(001)-oriented NiAu surface [#129], 13.9 Å thick layer / HSE06 / density of states within about 0.2 eV of the Fermi level: 0.224 states/eV per atom / spin polarisation near the Fermi level: -3.85 % / largest spin moment on one atom: 0.860 μB
Ca$_2$CoNiN$_2$ [#136], C incorporated on the N sublattice, sublattice concentration 1/8 / r2SCAN+rVV10 (remark: doubtful: it includes the strain energy of another functional's geometry) / substitution energy: 2.13 eV
Nb3CN2 [P-6m2], F substituting for N (site 2 of 3), 1 in 16 / HISS / density of states within about 0.4 eV of the Fermi level: 0.251 states/eV per atom
Zr$_4$C$_3$P [#166] / vdW-DF-cx / density of states within about 0.2 eV of the Fermi level: 0.173 states/eV per atom